regular Hf-O bond in the near-interface region of HfO$_2$ on the (001) surface of Ge, 1.8 Å into the amorphous HfO2 from interface 1, the upper (001) face of Ge against HfO2, total charge 0, reaction: among the atoms of Hf-O + H2O, a step that breaks Ge-Ge, O-Hf, O-Hf, Hf-O and O-H and forms Ge-O, Hf-O, Hf-O and O-H / RPBE + transition-state theory with a kT/h prefactor (remark: one path at one site in one model; a more direct path may be much lower; an end point may not be fully relaxed; r2SCAN's zero-point terms may not suit the hybrids; not checked against measurements) / decadic logarithm of the ZPVE-corrected rate constant of the reverse reaction in s⁻¹ at 125 °C -16.2 / decadic logarithm of the ZPVE-corrected rate constant of the reverse reaction in s⁻¹ at 400 °C -4.1
bare Rh(111), ordered monolayer of the amine C18H39N (R-NH2 → RNH2*, R = octadecyl) / BEEF-vdW on rev-vdW-DF2 geometries (remark: not checked against measurements; a small difference, which magnifies errors) / reaction energy per additional molecule as coverage goes from 4.02 to 4.60 nm⁻² (negative if favourable) -1.7 eV / reaction energy per additional molecule as coverage goes from 4.60 to 5.36 nm⁻² (negative if favourable) -2.5 eV
gallium(III) phosphide [#216], copper interstitial at the Ga-core Lomer edge dislocation, Burgers vector 1/2⟨110⟩, line along ⟨110⟩, glide plane (001), core structure: 5/7 ring, one defect per 15.4 Å of line / r²SCAN (remark: this method missed its lab check in Si; may be much too strong, as the cell's other dislocations add to the shear; includes the potential of a charged line, which depends on the cell; the crystal between the cell's cores is strongly sheared) / E$_b$ to the dislocation (q = +1, E$_b$ > 0 attractive) 1.04 eV
CH$_3$OH on Ir(211) precovered with C5HF6O2 (hfac) at 1.6 per nm², 1.82 nm² cell, hfac: hexafluoroacetylacetonate / rev-vdW-DF2 / r(C–H) within the adsorbate 1.10 Å
F on O's site in amorphous In-Zn oxide (In:Zn = 1:3), at an O site originally bonded to Zn at 1.95 Å, Zn at 2.00 Å, Zn at 2.03 Å, In at 2.05 Å / DD-PBE0 (remark: a learned potential made the glass; not checked against measurements; one site in one model; includes a lasting rearrangement of the glass) / Fermi level, counted upwards from the conduction band minimum, at which the ion takes two electrons and parts into a neutral O vacancy and a distant ion (charge +1) 0.27 eV
In-Ga-O in the amorphous phase (In:Ga at. ratio 3:1), In atom (bonded to 6 O at 2.06 to 2.47 Å), defect-free, quenched sample 7 / r2SCAN with semicore states (remark: such values missed their lab check, which had only other elements; a learned potential made the glass) / C_Q(¹¹⁵In) 355 MHz
zinc-blende gallium antimonide, S at the Sb position, charge +1, atom: Ga with 1 S at 2.54 Å and 3 Sb at 2.67 Å, 2.5 Å from the defect / r2SCAN ΔSCF (remark: such values missed their lab check, which had only other elements; one k-point can split like atoms by about 0.3 eV) / change in gallium 2p binding energy from its perfect-crystal value 0.59 eV / initial-state Ga 2p binding-energy shift with respect to the pristine crystal 0.51 eV / final-state term of the Ga 2p CLS (referenced to the defect-free bulk) 0.08 eV
zinc-blende SiGe [F-43m], Co on Si's site, an ordered alloy, charge -1, spin 1, about Cs symmetry, nucleus: Ge with 3 Si at 2.39 to 2.41 Å and 1 Co at 2.41 Å, 2.41 Å from the atom with the most spin / DD-PBE0 on HSE06 geometries (remark: rough, as it's sensitive to the k-mesh; the isotropic part lacks core polarization) / isotropic component of the germanium-73 hyperfine tensor 10.6 MHz / b(⁷³Ge) (hyperfine tensor with A∥ = a + 2b) 2.94 MHz
β-Si$_3$N$_4$(0001) (NH$_2$: 6.0/nm², NH: 6.0/nm²), reaction Ga-N-H* + AlMe3 → Ga-N-AlMe2* + CH4 (next cycle's ligand exchange; following N-H* + GaMe3 → N-GaMe2* + CH4 and then N-GaMe2* + NH3 → N-GaMe(NH2)* + CH4 and then N-GaMe(NH2)* + NH3 → N-Ga(NH2)2* + CH4; the grafted Ga is bonded to one N and one NH2 of the surface), 1.50 nm² cell / RPBE//r2SCAN+rVV10 (remark: r2SCAN+rVV10 missed its lab check on barriers) / forward barrier from the adsorbed state 1.41 eV / barrier height measured from the separated reactants 0.52 eV / reverse activation energy relative to the adsorbed products 1.33 eV
amorphous SiO$_2$ slab bearing 4.1 OH per square nanometer of surface, band of the umbrella of CH3 bonded to N (one mode per cell) at the reacting site after the step (O)2Hf(NEtMe)2* + H2O → (O)2Hf(NEtMe)(OH)* + HNEtMe (earlier: Hf(NEtMe)4 binds at O-H and loses NEtMe as HNEtMe, then the grafted group loses NEtMe as HNEtMe to another O-H), 1.5 nm² cell / GGA-PBEsol (remark: not checked against measurements; one small patch, and a learned potential made the glass; the product may have lower forms; rough, from few k-points) / IR band intensity per simulation cell (sum over both field directions parallel to the surface) 5.5 km/mol
As vacancy near the HfO$_2$/In-terminated InAs(001) interface, 5.0 Å into the InAs from interface 1, the upper cation-terminated (001) face of InAs against HfO2, at a site bonded to 4 In, Fermi level at the VBM of InAs, against grey As / HSE (remark: one site in one model; not checked against measurements) / E^f (q = +3) 1.95 eV / E^f (q = +2) 2.29 eV / E^f (q = +1) 2.02 eV / E^f (q = 0) 2.83 eV / E^f (q = -1) 3.35 eV / E^f (q = -2) 4.45 eV
amorphous HfO2 on monolayer WSe2, interstitial H (charge +1; 6.7 Å into the amorphous HfO2 from the interface; nearest its centre are H at 0.0 Å, O at 1.0 Å and O at 1.7 Å) in a stack / PBEsol on HSE06+D3(BJ) geometries (remark: atoms' shifts narrowly missed their lab check; one small model of the interface; includes a wider rearrangement of the stack) / defect-induced initial-state O 1s core-level shift for one atom 1.0 Å from the defect center 0.84 eV / defect-induced initial-state O 1s core-level shift for one atom 1.7 Å from the defect center 0.44 eV / defect-induced initial-state Hf 4f core-level shift for one atom 2.6 Å from the defect center 0.18 eV / defect-induced initial-state O 1s core-level shift for one atom 2.7 Å from the defect center 0.31 eV / change in Hf 4f binding energy on introducing the defect (initial-state model, single atom, lower in value of 2 kinds of site 2.7 Å from the defect centre) 0.18 eV / defect-induced ΔE$_B$(Hf 4f) (initial state, one atom 2.7 Å from the defect center, higher of 2 distinct values there) 0.38 eV
O-vacancy defect near the HfO$_2$(100) (orthorhombic)/Al$_2$O$_3$ (amorphous) interface, 2.8 Å into the orthorhombic HfO2 from interface 2, at a site bonded to 4 Hf / HSE (remark: one site in one model; this method missed its lab check) / Hubbard U of the defect level, U_eff, with q = 0 as the middle charge state 1.64 eV / Hubbard U of the defect level, U_eff, with q = -1 as the middle charge state 0.24 eV
Rh(hfac)(CO) + SiH$_2$Cl$_2$ → RhH(SiHCl$_2$)(hfac)(CO) (gas phase, oxidative addition), hfac: hexafluoroacetylacetonate / PBE0-D3(BJ)//ωB97X-D3(BJ) (remark: the same calculation in ωB97M-V missed its lab check on transition metals' reaction enthalpies) / enthalpy change from reactants to products at 298 K -183.8 kJ mol⁻¹
zinc-blende CdTe [F-43m], F on Te's site, in its lowest form at each charge / HSE (remark: a charge isn't stable at this strain; not checked against measurements) / (+1/-1) charge transition level above the VBM at +1.5% hydrostatic volume change 1.545 eV / (+1/-1) transition level above the valence band maximum under +2% biaxial (001) in-plane strain, for the lowest-energy orientation 1.434 eV
monoclinic hafnium dioxide [#14], complex formed by Sr at the Hf position and the Li interstitial, net spin 1 μB at charge 0 and 0 μB at charge -1, in a metastable form at charge -1 / DD-r2SCAN (remark: one charge is never the lowest (negative U); from an extrapolated curve; such values missed their lab check) / E(q = 0, R$_{eq}$ of q = -1) − E(q = 0, R$_{eq}$ of q = 0) 1.42 eV / Huang–Rhys factor in charge state 0, starting from the geometry of charge state -1 53
theta-aluminium oxide, complex formed by Hf at the Al position and a vacancy on the O sublattice, charge 0, spin 1/2, on the Al site with 6 O at a mean 1.93 Å and the O site with 3 Al at a mean 1.79 Å, about Cs symmetry, nucleus: Al with 3 O at 1.78 to 1.83 Å, 2.86 Å from the atom with the most spin, mean of 2 alike / HSE (remark: the isotropic part lacks core polarization) / a$_{iso}$(²⁷Al) 203 MHz / axial part b of the aluminum-27 hyperfine interaction (A∥ = A$_{iso}$ + 2b) 15.0 MHz
third activated complex of the reaction in which an aqueous OH⁻ ion breaks the silicon–germanium bond of the SiGe model compound Si(GeH$_3$)(OH)$_2$-GeH$_3$, 2 further explicit waters, etchant at 1 mol/L, associative path; at this point: H transfer / B3LYP-D4/C-PCM / r(Si–Ge_leaving) 4.143 Å / imaginary frequency (absolute value) 1396 cm^-1
reaction of SiF(CH$_3$)$_2$(N(CH$_3$)$_2$) with HF in the gas phase to give SiF$_2$(CH$_3$)(N(CH$_3$)$_2$) and CH$_4$ / ωB97X-D3(BJ) / Δ$_r$S(298 K, 1 bar) 1.2 J/(mol K) / ZPE correction to ΔH$_{rxn}$ 4.5 kJ mol⁻¹
O vacancy with added 2 H near the interface of SiO2 on the polar faces of 4H-SiC, 2.6 Å into the amorphous SiO2 from interface 1, the Si face, (0001), of 4H-SiC against SiO2 / r²SCAN (remark: one site in one model; the carrier is trapped on other atoms nearby; includes a wider rearrangement of the stack; its rebonding leaves an atom further out short of a bond; not checked against measurements) / total energy gain from adding 2 free H atoms, charge state +1 throughout 5.91 eV
Si(110) surface with all other sites capped by H, band of the Si-Si stretch of SiH3 bonded to Si (mixed with the Ge-Si stretch of SiH2 bonded to Ge and Si; one mode per cell) at the reacting site after the step Si2H6(g) → Si2H5* + H* (at two bonded surface atoms (bare Si and bare Ge)), 1.3 nm² cell / GGA-PBEsol (remark: not checked against measurements; the product may have lower forms; rough, from few k-points) / IR band intensity per simulation cell (sum over both field directions parallel to the surface) 3.8 km/mol
the second transition state in the aqueous oxidation of the Si-C bond of Si(OH)2F-CH3 (a cluster model of a low-k organosilicate) by H2O2 with F⁻, 3 further explicit waters, etchant at 1 mol/L, its parts already together, multistep oxidation; at this point: C-O forms, Si-C breaks, O-O breaks and H transfer / B3LYP-D4/C-PCM / r(Si–C_leaving) 2.003 Å / imaginary frequency (absolute value) 567 cm^-1
titanium-doped tetragonal-phase Hf$_{0.5}$Zr$_{0.5}$O$_2$ (P42/nmc), doping level 12.5% of cation sites, clamped to the polar phase's (111) plane at 0% biaxial strain, in its own lowest orientation, one quasi-random Hf14Zr14Ti4O64 cell / LDA (remark: the same calculation in r2SCAN+rVV10 missed its lab check; the tetragonal cell is distorted, and is tetragonal only on average) / relative energy with respect to the ferroelectric Pca2_1 film 29.2 meV per formula unit
sulfur-substituted Zn$_{0.67}$Mg$_{0.33}$O in the wurtzite structure at an anion-site concentration of 8.33%, stress-free, one quasi-random Zn32Mg16O44S4 cell / r²SCAN (remark: the same calculation in r2SCAN+rVV10 missed its lab check) / ε∞ (E ⊥ c) 3.81 / ε∞ (E ∥ c) 3.92